Computed values

Q: What does r²SCAN with semicore states give for a Ga atom (bonded to 4 O at 1.81 to 1.90 Å) (the higher in coupling of 2 such) in a-InGaZnO4 (non-defective cell, melt-quench realization 5) (remark: such values missed their lab check; a learned potential made the glass)?
A: The quadrupole interaction constant C_Q of the ⁷¹Ga nucleus is 19.0 MHz.

Q: What does LAK on r²SCAN geometries give for a Ga atom (bonded to 5 O; to 4 O without the defect; 2.81 Å from the defect) at interstitial H (charge -1; as a hydroxyl; nearest metals Zn at 2.4 Å, Zn at 2.5 Å, Ga at 2.8 Å, Ga at 2.9 Å and Zn at 2.9 Å) in amorphous In-Ga-Zn-O (In:Ga:Zn = 1:3:6) (remark: such values missed their lab check; a learned potential made the glass; it may ionize in a larger cell; metals trap two of the electrons, and in HSE06 such forms are almost never as stable as charge +1)?
A: The quadrupole interaction constant C_Q of the ⁷¹Ga nucleus is -11.0 MHz.

Task: estimate the LAK on r²SCAN geometries result for a Ga atom (bonded to 4 O; 3.49 Å from the defect) at interstitial H (charge -1; as a hydroxyl; nearest metals Zn at 2.3 Å, Ga at 2.4 Å, Ga at 2.4 Å, In at 2.8 Å and In at 2.9 Å) in amorphous In-Ga-Zn-O (In:Ga:Zn = 2:2:1) (remark: such values missed their lab check; a learned potential made the glass; it may ionize in a larger cell; metals trap two of the electrons, and in HSE06 such forms are almost never as stable as charge +1).
Answer: quadrupole interaction constant C_Q of the ⁷¹Ga nucleus 29.1 MHz

Q: What does LAK on r²SCAN geometries give for a Ga atom (bonded to 5 O; 3.00 Å from the defect) at an O vacancy (charge +2; the missing O was bonded to 2 In and 1 Ga; nearest metals In at 2.1 Å, In at 2.7 Å, Ga at 3.0 Å, Ga at 3.1 Å and Ga at 3.2 Å) in amorphous indium gallium oxide with an atomic In:Ga ratio of 1:1 (remark: such values missed their lab check; a learned potential made the glass; includes a lasting rearrangement of the glass)?
A: The quadrupole interaction constant C_Q of the ⁷¹Ga nucleus is 16.2 MHz.